DFT results

DFT-r2SCAN predicts that AlPSeZn in R3m has a volume of 21.5 Å³/atom.

DFT-r2SCAN predicts that CuPt2Zr in Pmmn has a formation energy of -0.90 eV/atom.

DFT-r2SCAN predicts that the Ga2Mn (102) surface in P4/mmm has a surface energy of 1.17 J/m2.

derived from the RPA on the spins' coupling (on r2SCAN+U's orbitals) predicts that orthorhombic CaVO3 in Pnma has a lead of the best antiparallel order over parallel spins by the RPA of 37 meV per magnetic atom.